formula & space group & case & functional & remark & result \\
\hline
MgCoZn11 & P-1 & neutral Zn vacancy (next to 1 Co, 2 Mg and 9 Zn), 26-atom cell, from the pure elements & PBEsol & - & defect formation energy 0.54 eV \\
α-Rb$_{2}$Te & Pnma & (001) surface plane, d$_{slab}$ = 10.9 Å & r2SCAN & - & specific surface energy 0.21 J/m2 \\
TlMnCl$_{3}$ & Pnma & (010) surface plane, d$_{slab}$ = 3.8 Å & PBEsol+DMFT & - & max. long-lived d moment (PM state) 4.855 Bohr magnetons; max. d-shell μ$_{inst}$ 4.869 Bohr magnetons \\
PtPdCu$_{6}$ & P4/mmm & Ni incorporated on the Pd sublattice (NiPd), 1 out of 4 & r2SCAN+rVV10 & - & DOS near E$_{F}$ (about ±0.4 eV) 0.451 states/eV per atom \\
HfZr$_{3}$N$_{2}$ & Cmmm & neutral N vacancy defect (VN) (site 1 of 3), 24-atom simulation cell, with respect to the elemental phases & HSE06 & doubtful: it includes the strain energy of another functional's geometry & defect formation energy 4.22 eV \\
AgIn3P2Te2 & P-4m2 & Ge substituting for In (next to 2 P and 2 Te), 1 in 12 & r2SCAN & - & a 4.325 Å; c lattice constant 12.61 Å; average bond length at the dopant site (4 nearest neighbors) 2.591 Å; volume change per atom -0.546 % \\
VW$_{3}$Pd$_{2}$ & P4mm & - & PET-OMat-S (machine-learned potential) & - & Voigt–Reuss–Hill shear modulus 53.20 GPa; Young's modulus (Voigt–Reuss–Hill average) 148.0 GPa; excess enthalpy over a mechanical mixture of P4/nmm V$_{2}$Pd and P4/nmm W$_{2}$Pd 21.90 meV atom⁻¹; ν$_{H}$ 0.391; v$_{L}$ (polycrystal) 4.508 km s⁻¹; speed of sound (shear waves, polycrystal) 1.904 km s⁻¹ \\
CuIn & P6$_{3}$/mmc & - & r2SCAN & doubtful & DOS near E$_{F}$ (about ±0.4 eV) 0.378 states/eV per atom \\
Cd8STe7 & Amm2 & neutral Te vacancy (site 1 of 4), 32-atom cell, from the pure elements & PET-OMAD-S (machine-learned potential) & - & defect formation energy 2.28 eV \\
Fe4CoPt3 & I4/mmm & (100) surface, 7.5 Å film & HISS & doubtful: the cells may be in different spin or electronic states, so their differences needn't come from the stated change & DOS near E$_{F}$ (about ±0.2 eV) 0.208 states/eV per atom; spin polarization P close to the Fermi level -12.94 %; maximum local spin moment 3.551 Bohr magnetons \\
MgAgBi & P4/nmm & (001) surface plane, d$_{slab}$ = 6.9 Å & r2SCAN & - & calculated band gap 0.00 eV \\
Mn3Sb2 & R-3m & - & PBEsol & - & wavenumber of the lowest-lying optical phonon at the Brillouin zone centre (negative if imaginary) 84.56 cm⁻¹ \\
MgAsP & Pna2$_{1}$ & - & PBEsol & - & m$_{h}$* (harmonic average over directions) 0.854 m0; Voigt–Reuss–Hill shear modulus 18.55 GPa; Young's modulus (Voigt–Reuss–Hill average) 49.55 GPa; excess enthalpy over a mechanical mixture of Pna21 MgP$_{2}$ and Pna21 MgAs$_{2}$ 23.45 meV atom⁻¹; ν$_{H}$ 0.336; v$_{L}$ (polycrystal) 5.101 km s⁻¹ \\
A15 Ta$_{3}$Au & Pm$\bar{3}$n & Cu incorporated on the Au sublattice (CuAu), 1 out of 8 & PBEsol & - & ΔE$_{sub}$ 0.56 eV \\
Au$_{8}$AgZn$_{5}$ & I$\bar{4}$ & In incorporated on the Zn sublattice (InZn) (site 1 of 2), 1 out of 10 & LDA & - & DOS near E$_{F}$ (about ±0.4 eV) 0.274 states/eV per atom \\
L12 Ni3Fe & Pm-3m & (311) surface, 4.2 Å film & r2SCAN & - & magnetization M 1.35 Bohr magnetons per atom \\